DFT results

Q: What does PBEsol give for trigonal cadmium zinc sulfide CdZnS₂ (P3m1)?
A: The formation energy is -0.70 eV/atom.

Q: What does MACE-MPA-0 (machine-learned potential) give for Pb2TiRuO6 (P4/mmm)?
A: The formation energy is -1.76 eV/atom.

Task: estimate the PBEsol result for tetragonal strontium zirconium tin oxide Sr₂ZrSnO₆ (P4/mmm).
Answer: formation energy -2.84 eV/atom

Task: estimate the WC result for NbMoN2 (P-6m2) (remark: doubtful: it includes the strain energy of another functional's geometry).
Answer: formation energy -0.89 eV/atom

Task: estimate the PET-MAD-S 1.6 (machine-learned potential) result for tetragonal cadmium mercury telluride CdHg₃Te₄ (P4̄m2).
Answer: formation energy -0.30 eV/atom

Q: What does MACE-MPA-0 (machine-learned potential) give for trigonal copper cadmium tin oxide Cu₂CdSnO₄ (P312)?
A: The formation energy is -1.15 eV/atom.

Q: What does r²SCAN+D3(BJ) give for rock-salt SiC (Fm-3m) (remark: doubtful: it includes the strain energy of another functional's geometry)?
A: The formation energy is 0.42 eV/atom.
In the lab, SiC (β, F-43m) shows a formation enthalpy of -65.27 kJ/mol (298.15 K).

Task: estimate the rev-vdW-DF2 result for trigonal VWSe₂S₂ (P3m1).
Answer: formation energy -0.68 eV/atom

Task: estimate the PET-OMAD-S+D3(BJ) (machine-learned potential) result for tetragonal Cd₅Se₂Te₃ (I4̄m2).
Answer: formation energy -0.34 eV/atom

Task: estimate the PBE result for cubic cadmium iron chromium sulfide CdFeCr₄S₈ (F4̄3m) (remark: not the ground state; doubtful: it includes the strain energy of another functional's geometry).
Answer: formation energy -0.63 eV/atom

Q: What does PBEsol give for cubic scandium cobalt telluride ScCoTe (P4̄3m) (remark: doubtful)?
A: The formation energy is -0.33 eV/atom.

Task: estimate the SevenNet-l3i5 (machine-learned potential) result for monoclinic Pd-Au-Ag-Sn compound Pd₄AuAgSn₄ (Pm).
Answer: formation energy -0.38 eV/atom

Task: estimate the PBEsol result for orthorhombic tantalum titanium nitride TaTiN₂ (Imm2) (remark: doubtful: it includes the strain energy of another functional's geometry).
Answer: formation energy -1.44 eV/atom

Task: estimate the PBEsol result for tetragonal silver titanium sulfide Ag₄TiS₄ (I4̄2m).
Answer: formation energy -0.48 eV/atom

Q: What does r²SCAN+D3(BJ) give for trigonal Ti₄S₂Se₃Te₃ (P3m1)?
A: The formation energy is -1.18 eV/atom.

Task: estimate the PBE+U result for ScMn2F8 (I-42m).
Answer: formation energy -3.30 eV/atom

Q: What does PBEsol give for rhombohedral cadmium zinc sulfide Cd₂Zn₃S₅ (R3m)?
A: The formation energy is -0.71 eV/atom.

Task: estimate the MACE-MPA-0 (machine-learned potential) result for VW2Mo3C6 (P3m1).
Answer: formation energy -0.14 eV/atom

Q: What does RPBE give for hexagonal Ga₂AlBN₄ (P6̄m2) (remark: doubtful: it includes the strain energy of another functional's geometry)?
A: The formation energy is -0.08 eV/atom.

Q: What does TPSS give for monoclinic manganese yttrium niobium oxide Mn₂YNbO₆ (Cc) (remark: doubtful: it includes the strain energy of another functional's geometry)?
A: The formation energy is -2.37 eV/atom.

Q: What does r²SCAN give for orthorhombic lanthanum yttrium tantalum oxide La₂YTaO₇ (Cmmm)?
A: The formation energy is -3.64 eV/atom.

Q: What does PBE give for trigonal titanium niobium nitride Ti₂NbN₃ (P3̄m1) (remark: doubtful: it includes the strain energy of another functional's geometry)?
A: The formation energy is -1.48 eV/atom.

Task: estimate the PBE result for RhCoCuNi (Cm).
Answer: formation energy 0.09 eV/atom

Q: What does PBE give for tetragonal lithium indium tin antimonide LiInSnSb₂ (P4̄m2)?
A: The formation energy is -0.05 eV/atom.